[GFN1-xTB (tight binding)] TaW3S2Se6 [No. 6]: V/N = 18.0 Å³/atom